Crystal & Symmetry & Functional & Near-Fermi-level density of states (DOS, window half-width ≈ 0.2 eV) [states/eV per atom] & Average Fermi velocity [10⁵ m/s] \\
\hline
RuCoAl$_2$ & No. 123 & PBEsol & 0.541 & 4.101 \\